Calculated properties

| compound | symmetry | system | method | remark | result |
|---|---|---|---|---|---|
| amorphous In-Ga-Zn-O (In:Ga:Zn = 3:2:1) | - | O atom (bonded to 3 In and 1 Zn; 3.98 Å from the defect) at interstitial H (charge -1; as H on metal; nearest metals In at 1.9 Å, In at 2.2 Å, In at 2.7 Å, In at 2.8 Å and Ga at 2.9 Å) | HSE06 on r2SCAN geometries | such values missed their lab check; a learned potential made the glass; usually not the lowest form at this charge | ¹⁷O quadrupolar coupling constant C_Q 2.16 MHz |
| hydroxylated monoclinic HfO2(-111), with 2.3 terminal OH, 2.3 bridging OH and 2.3 H2O per nm² | - | surface Hf atom (bonded to 6 O, and to O of the adsorbate; 2.0 Å below the adsorbate-free surface's top heavy atom) beside intact adsorbed MeOH, coverage 0.76 per nm² | r2SCAN ΔSCF on r2SCAN+rVV10 geometries | its lab check passed, but had no case like this; less sure for a transition metal in a compound | Hf 4f7/2 core-level shift with respect to the substrate line 0.27 eV; initial-state contribution to the Hf 4f7/2 core-level shift relative to the substrate peak 0.15 eV; relaxation contribution to the Hf 4f7/2 chemical shift with respect to the substrate peak 0.12 eV |
| 4H-silicon carbide | - | vanadium substituting for Si paired with Ga substituting for Si, Si(h) and Si(k) sites, total magnetization 1 μ_B (q = -1) and 2 μ_B (q = -2) | r2SCAN | the pair isn't bound at some charges; such barriers missed their lab check, and real ones can be far lower | classical barrier for electron capture at charge state -1 (configuration-coordinate diagram) 0.01 eV; non-radiative electron-capture barrier by Marcus theory, starting from charge state -1 0.01 eV |
| silanol-terminated SiO2 (α-cristobalite, (101) face) with 4.9 single ≡Si–OH sites per nm² | - | C atom (in C5H7NiO2; bonded to O and 2 C; one of 2 alike) of the adsorbed product of the step O-H* + Ni(acac)2 → O-Ni(acac)* + Hacac, areal coverage of 0.61 per square nanometer | PBEsol ΔSCF on r2SCAN+rVV10 geometries | not checked against measurements; the product may have lower forms | core-level C 1s binding-energy shift (relative to C bonded to O and 2 C in gaseous Ni(acac)2) 0.66 eV |
| diamond-cubic germanium | Fd-3m, #227 | Bi substitutional paired with a B substitutional, at the measured lattice, charge 0, atom: Bi with 1 B at 2.41 Å and 3 Ge at 2.70 Å, part of the defect | HSE06 ΔSCF on r2SCAN geometries | such values missed their lab check, which had only other elements; one k-point can split like atoms by about 0.3 eV; the frozen core may make Bi's shifts too large | Bi 4f core-level shift with respect to Bi_Ge in the +1 charge state -0.24 eV |
| otherwise H-covered Si(110) | - | band of the Ge-H stretch of GeH3 bonded to Ge (mixed with the Si-H stretch of SiH bonded to three Si; 2 modes per cell) at the reacting site after the step Ge2H6(g) → GeH3* + GeH3* (at two bonded surface atoms (bare Ge and bare Ge)), 1.3 nm² cell | PBEsol | not checked against measurements; the product may have lower forms; rough, from few k-points | infrared intensity per cell, sum of the two in-plane polarizations 580 km/mol |
| clean Ag(111) surface after uptake of 3.5 O atoms/nm² | - | removal of one surface atom as Ag(g), surface area of 0.86 nm² per cell | rev-vdW-DF2//r2SCAN+rVV10 | not checked against measurements; an upper bound | minimum removal energy over the sites sampled, any ligands coming from the surface 3.25 eV |
| reaction Ru(C6H6)(chd)* → Ru(cyclo[CH2CHCHCHCHCH])(C6H6)* + H* on Ru(0001) | - | chd: 1,3-cyclohexadiene | harmonic transition-state theory on RPBE//rev-vdW-DF2 | an adsorbate's ring lies on the surface, and has nearly left its metal | common logarithm of the rate constant of the back reaction in s⁻¹ per site, at 300 °C and unit coverages -4.0 |